DFT results

Task: estimate the r2SCAN result for VNi6Sb [P4/mmm].
Answer: G-modulus 83.0 GPa, Young's modulus E 220 GPa, Poisson's ratio ν 0.32, mass density 9.27 g/cm3, bulk modulus B 205 GPa and universal anisotropy 0.37

Task: estimate the r2SCAN result for Nb2IrPd2 [Immm].
Answer: mean atoms-in-molecules (AIM) charge on Nb 1.25 e, mean atoms-in-molecules (AIM) charge on Ir -1.31 e and mean atoms-in-molecules (AIM) charge on Pd -0.60 e